a mean-field microkinetic model on rev-vdW-DF2 (worse than guessing on published processes) predicts that non-plasma ALD of ruthenium on (0001)-oriented ruthenium with N₂H₄ dosed after each Ru(C₆H₆)(tmm) pulse (doses: 10 Pa for 2 s then 100 Pa for 10 s, with 5 s purges, tmm: trimethylenemethane) (remark: this model missed its lab check; the model has no sink for the precursor's carbon, so any that stays limits growth; self-limited growth, with solid C favoured) has a net Ru loading per cycle at T = 300 °C of 0.21 atoms/nm².